ZnO (P6_3mc), wurtzite phase, under pure shear stress on the (11-22) plane in the [11-2-3] direction by DFT (r2SCAN) (remark: not checked against measurements) => engineering shear strain γ_m corresponding to the stress maximum 15.9 %
Ge (Fd-3m), in shear on (110) along [1-10], other stresses relaxed by DFT (PBEsol) (remark: not checked against measurements) => engineering shear strain γ_m corresponding to the stress maximum 28 %
MoSi2 (I4/mmm), C11b, [110](001) shear, all other σ_ij = 0 by RPBE (remark: not checked against measurements) => engineering shear strain γ_m corresponding to the stress maximum 24.5 %
La2O3 (P-3m1), A-type structure, in shear on (11-20) along [0001], other stresses relaxed by DFT (r2SCAN) (remark: not checked against measurements; the indices depend on the axes' setting, which may be turned 180° about c from the usual one) => engineering shear strain γ_m corresponding to the stress maximum 35 %
LiTaO3 (R3c), LiNbO3 structure, sheared on the (0001) plane in the [1-100] direction, all other stresses zero by DFT (PBEsol) (remark: not checked against measurements) => engineering shear strain γ_m corresponding to the stress maximum 14 %
Ru (P6_3/mmc), under (11-22)[11-2-3] shear, all other stress components relaxed by RPBE (remark: not checked against measurements) => engineering shear strain γ_m corresponding to the stress maximum 17.5 %
SrTiO3 (Pm-3m), cubic perovskite-type, shear loading on the (001)[100] system, other σ_ij = 0 by DFT (r2SCAN) (remark: not checked against measurements; in r2SCAN the structure is unstable, or nearly so, even before it's strained; earlier instabilities weren't tested) => engineering shear strain γ_m corresponding to the stress maximum 31.5 %
ZrB2 (P6/mmm), AlB2 structure, sheared on the (10-10) plane in the [-12-10] direction, all other stresses zero by RPBE (remark: not checked against measurements) => engineering shear strain γ_m corresponding to the stress maximum 19.1 %
WSi2 (I4/mmm), C11b, [100](013) shear, all other σ_ij = 0 by DFT (PBEsol) (remark: not checked against measurements) => engineering shear strain γ_m corresponding to the stress maximum 19.6 %
HfO2 (P21/c), baddeleyite structure, axes a < b < c, β = 100°, in shear on (011) along [100], other stresses relaxed by DFT (r2SCAN) (remark: not checked against measurements; the functionals may not fail in the same way; the crystal gives way abruptly) => engineering shear strain γ_m corresponding to the stress maximum 11.8 %
Au (Fm-3m), under (110)[001] shear, all other stress components relaxed by RPBE (remark: not checked against measurements; in r2SCAN an instability sets in before the peak) => engineering shear strain γ_m corresponding to the stress maximum 15.7 %
Mo (Im-3m), under (110)[1-10] shear, all other stress components relaxed by RPBE (remark: not checked against measurements) => engineering shear strain γ_m corresponding to the stress maximum 15.9 %
TiN (Fm-3m), under (001)[110] shear, all other stress components relaxed by DFT (r2SCAN) (remark: not checked against measurements) => engineering shear strain γ_m corresponding to the stress maximum 28 %
NiAl (Pm-3m), under (123)[11-1] shear, all other stress components relaxed by DFT (r2SCAN) (remark: not checked against measurements) => engineering shear strain γ_m corresponding to the stress maximum 27 %
TaN (P-6m2), WC structure, sheared on the (0001) plane in the [2-1-10] direction, all other stresses zero by DFT (PBEsol) (remark: not checked against measurements; in r2SCAN an instability sets in before the peak) => engineering shear strain γ_m corresponding to the stress maximum 24.5 %
BAs (F-43m), under (111)[-1-12] shear, all other stress components relaxed by DFT (r2SCAN) (remark: not checked against measurements) => engineering shear strain γ_m corresponding to the stress maximum 25.8 %
W (Im-3m), under (110)[1-11] shear, all other stress components relaxed by DFT (PBEsol) (remark: not checked against measurements) => engineering shear strain γ_m corresponding to the stress maximum 17.5 %
NiSi (Pnma), MnP-type structure, axes b < a < c, in shear on (010) along [001], other stresses relaxed by DFT (PBEsol) (remark: not checked against measurements; not well converged with the k-mesh, so an early peak may not be real) => engineering shear strain γ_m corresponding to the stress maximum 12.2 %
Nb (Im-3m), under (123)[-1-11] shear, all other stress components relaxed by RPBE (remark: not checked against measurements) => engineering shear strain γ_m corresponding to the stress maximum 21 %
BN (F-43m), in shear on (111) along [-1-12], other stresses relaxed by DFT (PBEsol) (remark: not checked against measurements) => engineering shear strain γ_m corresponding to the stress maximum 26.2 %